Computed values

r2SCAN+rVV10 gives the reaction [C4H9S]* + CoCp2 → C5H5* + [C4H9S]Co(C5H5) (CoCp2 = bis(cyclopentadienyl)cobalt) at a full inhibitor layer of butanethiol (bound by BuSH → C4H9S* + ½ H2; 6.1 per nm²) on bare Co(0001) (1.47 nm² cell) (remark: not checked against measurements; a structure isn't fully relaxed; an inhibitor lifts off the surface, over an unknown barrier; from a constrained structure, not a true saddle) a ΔE‡ relative to the separated reactants of 3.81 eV and an activation energy from the adsorbed state of 4.16 eV.
transition-state theory on ωB97M-V//r2SCAN+rVV10 gives the reaction O-H* + HfCl4 → O-HfCl3* + HCl at a full inhibitor layer of butylphosphonic acid (bound by BuPO3H2 + OH* → PC4H10O3* + H2O; 1.4 per nm²), less one molecule per cell, on amorphous WO3 with 4.1 OH per nm² (a model of tungsten's native oxide) (1.46 nm² cell, gas at 10 Pa) (remark: not checked against measurements; one patch of a glass that a learned potential made; with estimated vibrations) a log10 of the rate constant from the adsorbed state in s⁻¹ at 250 °C of 6.4.
transition-state theory on optB88-vdW//r2SCAN+rVV10 gives the reaction Mo(CO)6 → Mo(CO)5* + CO* at a full inhibitor layer of butanoic acid (bound by nPrCOOH → C4H7O2* + ½ H2; 5.6 per nm²) on bare TiN(100) (1.78 nm² cell, gas at 10 Pa) (remark: not checked against measurements; from a constrained structure, not a true saddle; its electronic state is in doubt; with estimated vibrations) an Arrhenius activation energy of the reaction from the adsorbed state at 250 °C of 4.89 eV, a log10 of the rate constant from the adsorbed state in s⁻¹ at 250 °C of -36.5 and a log10 γ (γ = reaction probability per collision) at 250 °C of -48.1.
transition-state theory on HSE06-D3(BJ)//r2SCAN+rVV10 gives the reaction [C6H5N]H* + MoO2Cl2 → [C6H5N]MoO2Cl* + HCl at a full inhibitor layer of aniline (bound by aniline → C6H6N* + H*; 1.7 per nm²), less one molecule per cell, on bare a-HfO₂ (1.19 nm² surface unit cell, gas-phase pressure of 10 Pa) (remark: not checked against measurements; one patch of a glass that a learned potential made; the reference layer relaxed to a lower form; with estimated vibrations) a log10 γ (γ = reaction probability per collision) at 400 °C of 0.0.